When sulfur at the Σ17 (530)[001] symmetric tilt boundary of bcc Mo (one solute atom per 0.87 nm²) is calculated with RPBE (remark: only its sign in r2SCAN was checked against measurements), the Rice-Wang ΔW_sep per solute, most favorable free-surface site on either side of the fracture (< 0 embrittling) is -2.21 eV.

When B in the symmetric tilt Σ3(111)/[11̄0] GB of fcc Cu (one solute atom per 0.66 nm²) is calculated with r2SCAN (remark: only its sign was checked against measurements), the Rice-Wang ΔW_sep per solute, most favorable free-surface site on either side of the fracture (< 0 embrittling) is -0.37 eV and the change in work of separation per area, solute in the most favourable surface site on either side of the fracture is -0.09 J m⁻².